crystal; case; method; remark; result
Mo native oxide, modeled as a-MoO3 with 4.1 OH/nm²; "MoCl5 adsorbed on a full inhibitor layer of ethanol (bound by EtOH + OH* → C2H5O* + H2O; 3.4 per nm²), less one molecule per cell,, 10 Pa gas pressure, 1.46 nm² cell"; transition-state theory on rev-vdW-DF2//r²SCAN+rVV10; "not checked against measurements; one patch of a glass that a learned potential made; with estimated vibrations"; log10 of the equilibrium fractional coverage by the intact molecule, ignoring reactions (400 °C) -4.9
amorphous InGaZnO4 with a low mass density of 5.53 g cm⁻³; "Ga atom (neighbours O at 1.78, 1.89 and 1.90 Å; H at 1.58 Å; nearest metal Zn at 3.07 Å; 1.58 Å from the defect) at an O vacancy holding one H (charge -1; as H on metal; the missing O was bonded to 1 In, 2 Ga and 1 Zn; nearest metals Ga at 1.8 Å, In at 2.5 Å, Ga at 2.5 Å, Zn at 2.7 Å and Zn at 2.9 Å)"; LAK ΔSCF on r²SCAN geometries; "not checked against measurements; a learned potential made the glass; it may ionize in a larger cell; metals trap two of the electrons, and in HSE06 such forms are almost never as stable as charge +1; includes a lasting rearrangement of the glass; without the cell's charged background, about 0.2 eV higher per unit of positive charge"; core-level Ga 2p binding-energy shift (relative to its element's mean in the defect-free film) -0.35 eV